Calculated properties

With DD-PBE0 on HSE06 geometries, we obtain for the Cd_{Ge} defect in Ge (measured cell parameters, net charge -1, electron spin 1/2, defect symmetry close to Cs) (remark: probably depends on the cell's size; sensitive to the k-mesh) a spin population summed over all Cd atoms of 0.07 electrons and a spin population summed over all Ge atoms of 0.93 electrons. Calculations on Cd on Ga's site next to Mg on Ga's site in wurtzite GaN (P63mc) (charge 0, spin 1, about Cs symmetry) with PBEsol on HSE06 geometries yield a spin population summed over all Cd atoms of 0.07 electrons, a spin population summed over all Ga atoms of 0.01 electrons, a spin population summed over all Mg atoms of 0.01 electrons and a spin population summed over all N atoms of 1.91 electrons. With r²SCAN on HSE06 geometries, we obtain for Cd_{Ga}–Cd_{Ga} in GaP (q = -1, S = 1/2, approximately C_2v symmetry) a spin population summed over all Cd atoms of 0.07 electrons, a spin population summed over all Ga atoms of 0.04 electrons and a spin population summed over all P atoms of 0.89 electrons.